Formula; Space group; Case; Theory; Remark; Result
KDyS2; R-3m, no. 166; K-on-Dy antisite; r2SCAN+rVV10 with HSE06 band edges; further charges may be stable; emission width at 300 K (electron capture at charge -1) 0.40 eV
K3Ge(OH)S3·H2O; P-1, no. 2; F-on-S substitution, 2i position, fractional coordinates 0.16, 0.89, 0.74; r2SCAN with HSE06 band edges; -; emission width at 300 K (hole capture at charge -1) 0.67 eV